monoclinic (P21/c) Hf0.5Zr0.5O2 with Mg on 3.12% of the cation sites and compensating vacancies on 1.56% of the O sites, clamped to the polar phase's (001) plane at +3% biaxial strain, in its own lowest orientation, one quasi-random Zr16Hf15MgO63 cell by r2SCAN+rVV10 -> average Bader charge of Mg 1.77 e, average Bader charge of Hf 2.72 e, average Bader charge of Zr 2.68 e, average Bader charge of O -1.36 e
polar orthorhombic (Pca21) ZrO2 with Mg on 3.12% of the cation sites and compensating vacancies on 1.56% of the O sites, (001) film at -2% biaxial strain, one quasi-random Zr31MgO63 cell by r2SCAN+rVV10 -> average Bader charge of Mg 1.77 e, average Bader charge of Zr 2.68 e, average Bader charge of O -1.35 e